First-principles data

crystal; symmetry; case; method; remark; result
Sr₅CaO₆; C2/m; -; Boltzmann equation in the hybrid HSE06; -; "ratio of largest to smallest principal lattice thermal conductivity at 300 K from the phonon Boltzmann equation at the HSE06 level 1.19; HSE06 lattice thermal conductivity along the least conductive direction at 300 K 5.48 W/mK; average phonon broadening relative to mode frequency at 300 K from the BTE with the HSE06 hybrid functional 3.18 %; average lattice thermal conductivity at 300 K from the Boltzmann transport equation (HSE06) 5.84 W/mK"
In₂MoO₆; P4₂/mnm; -; DFT-r2SCAN; -; ε∞ (r2SCAN) 5.76
chalcopyrite NaPN2; I-42d; -; r2SCANh; -; ΔEf -0.82 eV per atom
Zr₃Rh; I4̄2m; (101) surface plane; DFT-r2SCAN; -; specific surface energy 1.74 J/m2
Nb₄GaC₂; Cmcm; -; anisotropic Eliashberg theory in r2SCAN; -; anisotropic Eliashberg Tc (r2SCAN, with any spin-orbit correction) 0.8 K
Ga2Sb2C4N2H16Se7; C2/c; -; DFT-HSE06; -; calculated band-gap energy 2.87 eV
BaRuB; P4/nmm; -; vdW-DF3-opt2; -; "ρ_calc 5.42 g/cm3; energy relative to competing phases 7 meV per atom; N(EF) 0.78 per eV per atom"
Y₄TeSe₃; P6₃/mmc; -; DFT-r2SCAN; -; "modulus of rigidity 36 GPa; elastic modulus 93 GPa"
Li₄Sr₂MgSi₂N₆; C2/m; temperature: 300, mass of: Mg, mass: 3.0; Boltzmann equation in r2SCAN, with Mg's mass set to 3; -; "Tr(κph)/3 at T = 300 K from the phonon Boltzmann equation at the r2SCAN level, with one atomic species assigned a different mass 2.83 W/mK; largest eigenvalue of κ_lat (r2SCAN, phonon BTE, T = 300 K, one element's mass altered) 3.54 W/mK; r2SCAN BTE phonon thermal conductivity κph in the direction of poorest heat conduction at 300 K, with one element assigned a different mass 2.27 W/mK; lattice thermal conductivity anisotropy κ_max/κ_min at 300 K with one element's mass changed (BTE, r2SCAN) 1.56; mean phonon thermal conductivity of the isotopically pure crystal at 300 K from the Boltzmann transport equation in r2SCAN, with the mass of one element altered 2.84 W/mK; mean relative phonon linewidth at 300 K (BTE, r2SCAN, one element's mass changed) 4.60 %"
MgBe₂As₂; P3̄m1; -; r2SCANh; -; "calculated smallest valence-to-conduction band separation at the same k-point 3.37 eV; calculated band gap including spin-orbit coupling 1.17 eV; ρ_calc 4.03 g/cm3; energy relative to competing phases -58 meV per atom"
Mg2PN3; Cmc21; -; AMSET without the carriers' screening of phonons (r2SCAN's bands fitted to HSE06's, with spin-orbit coupling); -; "hole mobility at 900 K (AMSET) 3 cm²/(V s); peak thermoelectric power factor (PF) for holes calculated with AMSET at 900 K 6.3 μW/(cm K²); thermoelectric power from AMSET for 10¹⁹ holes/cm³ at 900 K 515 μV K⁻¹; figure of merit zT at 900 K and optimal hole doping, using an assumed value of κl 0.43; second-best-axis μp at 900 K computed with AMSET 2 cm²/(V s); intrinsic hole–polar-phonon scattering rate at 900 K 434.1 per ps"
Ti₃Co₄Cu; R3̄m; gap: HSE06; r2SCAN, with independent particles; -; "thickness needed to block 193 nm light to OD 3 51 nm; thin-film refractive index (n) at λ = 193 nm 0.94; film extinction coefficient at 193 nm 2.23"
ZrTi₂Sb; Cmcm; (101) surface plane; DFT-PBEsol; -; specific surface energy 1.79 J/m2
Heusler Co₂MnGa; -; -; DFT-r2SCAN; -; "modulus of rigidity 102 GPa; elastic modulus 261 GPa"
Sc₂Zr₃N₄; C2/m; -; DFT-r2SCAN; -; volume 13.2 Å^3/atom
lithium manganese hydroxyphosphate; P1̄; temperature: 300, mass of: Li, mass: 1.0; Boltzmann equation in r2SCAN, with Li's mass set to 1; without scattering by spins; "Tr(κph)/3 at T = 300 K from the phonon Boltzmann equation at the r2SCAN level, with one atomic species assigned a different mass 7.40 W/mK; largest eigenvalue of κ_lat (r2SCAN, phonon BTE, T = 300 K, one element's mass altered) 9.29 W/mK; r2SCAN BTE phonon thermal conductivity κph in the direction of poorest heat conduction at 300 K, with one element assigned a different mass 5.98 W/mK; lattice thermal conductivity anisotropy κ_max/κ_min at 300 K with one element's mass changed (BTE, r2SCAN) 1.55; mean phonon thermal conductivity of the isotopically pure crystal at 300 K from the Boltzmann transport equation in r2SCAN, with the mass of one element altered 7.41 W/mK; BTE-calculated LTC along the a axis at 300 K using r2SCAN with one element assigned a different mass 7.64 W/mK"
Nb₃Se₄; P6₃/m; -; DFT (LDA); -; ΔEf -0.95 eV per atom
barium yttrium oxide; Pnma; -; r2SCANh; -; ΔEf -3.60 eV per atom
In₃AsS₃; R3m; -; r2SCAN+rVV10; -; bulk modulus K 22 GPa
Ho4Mn3RuSi4; Pm; wavelength: 555, thickness: 200; DFT-r2SCAN; -; "minimum plasma frequency over polarization directions 0.90 eV; second-highest principal plasma energy divided by the highest 0.54; reflectance R at λ = 555 nm 49 %; plasmonic quality factor −ε1/ε2 at 555 nm 0.00; L* colour parameter 75.3; color coordinate a* -1"
Co₅Ru₂Si; Pbam; -; DFT-r2SCAN; -; calculated band-gap energy 0.00 eV
PdAu2Ga3; Pmc21; -; r2SCAN, intrinsic part, bands filled at 300 K; -; "SHC for spin along the spin-current direction (r2SCAN) 95 ħ/e S/cm; r2SCAN SHC 38 ħ/e S/cm"
Pr₄Ge₂Cl₃; P3̄m1; -; rev-vdW-DF2; -; ΔEf -1.58 eV per atom
RbYTe₂; P6₃/mmc; -; DFT-r2SCAN; -; net magnetization 0.00 μB per atom
Y₅In₂O₂; Imma; -; phonons alone in r2SCAN, at 300 K; -; "electronic mean free path ℓ at T = 300 K from r²SCAN, with any spin–orbit coupling correction included 3.7 nm; intrinsic (phonon-limited) resistivity ρe-ph at T = 300 K (r²SCAN plus SOC correction, if any) 110.86 micro-ohm cm"
Dy₂TeS₂; Immm; -; DFT-r2SCAN; -; "r2SCAN-BTE κl ∥ a at 300 K 5.71 W/mK; b-axis κl at T = 300 K obtained by solving the BTE with the r²SCAN functional 4.98 W/mK; c-axis lattice thermal conductivity at 300 K from the Boltzmann transport equation with r2SCAN 2.88 W/mK; Λ50 at 300 K (phonon BTE, r2SCAN) 22.5 nm; r2SCAN-BTE orientationally averaged lattice thermal conductivity at 300 K in the isotopically pure limit 4.57 W/mK; four-phonon contribution to the total scattering rate of heat-carrying phonons at 300 K (r2SCAN) 22.7 %"
Ti₄Rh₇Si₆; Im3̄m; -; anisotropic Eliashberg theory in r2SCAN; -; anisotropic Eliashberg Tc (r2SCAN, with any spin-orbit correction) 0.0 K
La₃ZnRhS₇; P6₃; -; DFT-r2SCAN; -; net magnetization 0.00 μB per atom
HgCdTe₂; R3m; -; vdW-DF3-opt2; -; "ρ_calc 6.68 g/cm3; energy relative to competing phases 3 meV per atom; N(EF) 0.00 per eV per atom"
Zn₂Si₃O₈; P4₃32; -; DFT-r2SCAN; -; "ρ_calc 4.60 g/cm3; energy relative to competing phases 112 meV per atom; cohesive energy (E_coh) 5.55 eV per atom"
Y₄Ni₃Ir; Pmm2; -; DFT-r2SCAN; -; "ρ_calc 7.33 g/cm3; energy relative to competing phases 17 meV per atom; cohesive energy (E_coh) 5.20 eV per atom; N(EF) 0.70 per eV per atom"
YAuGa; Pnma; -; DFT-r2SCAN; -; ΔEf -0.91 eV per atom